First-principles data

tetragonal Mg$_{4}$GeSi [P4/mmm, #123] was studied in HSE06 + spin-orbit coupling, where its intrinsic electrical conductivity divided by the relaxation time at 300 K equals 0.00075 ×10¹⁸ per Ω m s, its intrinsic electrical conductivity divided by the relaxation time at 600 K equals 0.12 ×10¹⁸ per Ω m s and its intrinsic electrical conductivity divided by the relaxation time at 900 K equals 0.85 ×10¹⁸ per Ω m s.